First-principles data

derived from HSE06 and from an estimate of the branch point (r2SCAN) predicts that Mg3Zn3In2N2S6 in No. 29 has a shifted charge neutrality level (CNL) relative to the CBM of 0.33 eV.
derived from HSE06 and from an estimate of the branch point (r2SCAN+rVV10) predicts that Cd9O2S7 in P21 has a shifted charge neutrality level (CNL) relative to the CBM of 0.02 eV.
derived from HSE06 and from an estimate of the branch point (r2SCAN) predicts that PbHg3CdZn4Sn3O16 in No. 3 has a shifted charge neutrality level (CNL) relative to the CBM of 1.090 eV.